compound	case	functional	remark	net atomic charge on the attacked Zr (Bader) [e]	Bader effective charge of the departing O atom [e]	net Bader charge on the reacting molecule's Br [e]	QTAIM charge of the transferred H atom [e]
amorphous ZrO2	reaction Zr-O + HBr → Zr-Br + H-O of one molecule with one Zr-O bond, at one 1.96 Å bond picked for a low transition state, with the attacked Zr bonded to 6 O, and the leaving O to 2 Zr at an angle of 146° to the bond, at the transition state	r2SCAN+rVV10	a learned potential made the glass; other bonds change too	2.62	-1.33	-0.27	0.25